First-principles data

When the gas-phase ion-pair formation e⁻ + CH2Cl → CHCl⁺ + H⁻ + e⁻ is calculated with PBE0-D3(BJ)//ωB97X-D3(BJ) (remark: not checked against measurements), the thermochemical threshold energy at 0 K is 12.91 eV.
We ran HSE06 on r²SCAN geometries on monoclinic β-Ga2O3 (C2/m) with 2.78% of the O atoms replaced by F (1.6×10²¹ cm⁻³) (neutral dopant in a periodic supercell, site coordinated by 3 Ga (1 tetrahedral), undoped r2SCAN lattice parameters, C_s site symmetry, without SOC) (remark: not checked against measurements; another form is close in energy, and other methods may prefer it) and found that its shift of the valence band edge on doping (aligned at the host's cores) is -0.048 eV, its spectral weight kept by the valence band edge is 93 %, its share of the valence band edge on F is 0.1 %, its shift of the conduction band edge on doping (aligned at the host's cores) is -0.288 eV, its spectral weight kept by the conduction band edge is 99 % and its share of the conduction band edge on F is 0.8 %.
When the surface reaction AlH(CH3)2Cl(ads) + Ti(CH3)Cl2(ads) → Al(CH3)2Cl(ads) + TiH(CH3)Cl2(ads) on Al-terminated Al3Ti(110) is calculated with RPBE//rev-vdW-DF2 (remark: the program warned about an electronic state; only an estimate, as no saddle converged), the activation barrier from the separately adsorbed reactants is 1.22 eV.
We ran r²SCAN+rVV10 on a free-standing (100) film of 2 cation layers cut from polar orthorhombic (Pca21) HfO2 (polar axis c, with 2 × (O replaced by 2 F) on each face per 25 Å² cell) (remark: not checked against measurements) and found that its surface stress along the cell's 5.01 Å edge (positive if tensile) is 0.46 N/m, its surface stress perpendicular to the cell's 5.01 Å edge (positive if tensile) is -0.46 N/m and its magnitude of the shear surface stress along the cell's 5.01 Å edge is 0.59 N/m.
When the gas-phase dissociative ionization e⁻ + Mo(NtBu)(NH2)2 → Mo(NtBu)(NH2)⁺ + NH2 + 2 e⁻ is calculated with ωB97M-V//ωB97X-D3(BJ) (remark: not checked against measurements; a ground state's spin is unsure), the thermochemical threshold energy at 0 K is 10.08 eV.
When GaEt3 adsorbed on amorphous Si3N4 with 4.3 NH2 and 4.3 NH per nm² (molecular adsorption, coverage 0.86 nm⁻²) is calculated with r²SCAN+rVV10 (remark: one small patch, and a learned potential made the glass; the surface is metastable, as it has a lower form), the deformation energy of the surface is 0.21 eV, the deformation energy of the adsorbate is 0.41 eV, the interaction energy of the deformed adsorbate and surface is -1.97 eV and the nonlocal dispersion term of the adsorption energy is -0.56 eV.
We ran LAK on r²SCAN geometries on an O atom (bonded to 1 In and 3 Zn; 3.90 Å from the defect) at an O vacancy (charge 0; the missing O was bonded to 1 Ga and 3 Zn; nearest metals Zn at 1.7 Å, Ga at 1.8 Å, Zn at 2.2 Å, Zn at 3.3 Å and Zn at 3.5 Å) in InGaZnO4 in a low-density amorphous state at 5.53 g/cm³ (remark: such values missed their lab check; a learned potential made the glass; the sign means little, as η is near 1) and found that its quadrupole coupling C_Q of ¹⁷O is -3.18 MHz.
When gaseous MoOCl2⁺ (doublet, cation of: dichlorooxomolybdenum) is calculated with ωB97X-D3(BJ), the harmonic wavenumber (mode 1 of 6 in ascending order) is 102 cm-1, the harmonic wavenumber (mode 2 of 6 in ascending order) is 171 cm-1, the harmonic wavenumber (mode 3 of 6 in ascending order) is 252 cm-1, the harmonic wavenumber (mode 4 of 6 in ascending order) is 483 cm-1, the harmonic wavenumber (mode 5 of 6 in ascending order) is 528 cm-1 and the harmonic wavenumber (mode 6 of 6 in ascending order) is 1165 cm-1.
We ran DFT-r2SCAN on a recoiling C atom in C (Fd-3m) (bonded to 4 C, 184-atom cell at 0 K, kicked along [-1 -0.52 -0.09], 43° from pointing at a bonded neighbour, on a line that passes 0.8 Å from the C atom 2.4 Å ahead, one trajectory after a recoil of 39.1 eV) (remark: not checked against measurements) and found that its potential energy over the perfect crystal's (at the trajectory's highest frame) is 33.63 eV.
When Hf0.5Zr0.5O2 with the monoclinic P21/c structure and 6.25% cationic substitution by Sn (no applied stress, one SQS realization with cell contents Hf15Zr15Sn2O64) is calculated with DFT (LDA) (remark: not checked against measurements), the theoretical band gap (counting any defect levels) is 3.51 eV.
We ran DFT-HSE06 on the Sb-vacancy pair (Sb_Si–V_Ge) in zinc-blende Si0.5Ge0.5 (#216) (atomically ordered alloy, net magnetization 0 μB/cell (q = -1), 1 μB/cell (q = -2)) (remark: it has rearranged away from the named sites; the same atoms are lower as another defect) and found that its mass-weighted displacement ΔQ between the charge states (-1/-2) is 9.64 amu^½ Å and its largest displacement of an atom between the charge states (-1/-2) is 0.65 Å.
We ran PBE0-D3(BJ)//ωB97X-D3(BJ) on the gas-phase ion-pair dissociation e⁻ + ReO3H → ReO3⁻ + H⁺ + e⁻ (remark: not checked against measurements) and found that its thermochemical threshold energy at 0 K is 13.63 eV.
When an O atom (bonded to 3 In and 1 Zn; 3.42 Å from the defect) at interstitial H (charge +1; as a hydroxyl; nearest metals In at 2.5 Å, Zn at 2.6 Å, In at 2.8 Å, In at 2.8 Å and Zn at 2.8 Å) in amorphous In-Ga-Zn oxide (In:Ga:Zn = 3:1:1) is calculated with DFT-r2SCAN (remark: such values missed their lab check; a learned potential made the glass; includes a lasting rearrangement of the glass), the quadrupole coupling C_Q of ¹⁷O is 1.88 MHz and the field-gradient asymmetry η is 0.62.
We ran a collision-limit estimate on ωB97M(2)//PBE0-D3(BJ) on the gas-phase reaction Ag(tfac) → Ag + tfac (tfac: trifluoroacetylacetonato) (remark: not checked against measurements) and found that its log10 of an upper bound on the high-pressure rate constant in s⁻¹ (200 °C) is -11.9, its log10 of an upper bound on the high-pressure rate constant in s⁻¹ (300 °C) is -6.9 and its log10 of an upper bound on the high-pressure rate constant in s⁻¹ (400 °C) is -3.4.
When the oxidation of the Si–H bond in SiF3-H by HO2⁻ in water (3 extra explicit H2O, [etchant] = 1 M, multistep oxidation pathway) is calculated with r²SCAN-D4/SMD//B3LYP-D4 (remark: this method missed its lab check), the Gibbs energy barrier at 25 °C (largest rise from the reactants or any minimum reached first, even off the path) is 28.8 kJ/mol and the log10 of the Eyring rate per bond in s⁻¹ (25 °C, 1 mol/L of etchant) is 7.7.
We ran DFT-PBEsol on C at the Σ3 [1-10] symmetric tilt grain boundary with (111) boundary plane in bcc W (with 1.44 solute atoms per square nanometre) (remark: the same calculation in r2SCAN missed its lab check) and found that its segregation energy from its most stable site in bulk W (negative if bound) (most stable site) is -3.11 eV.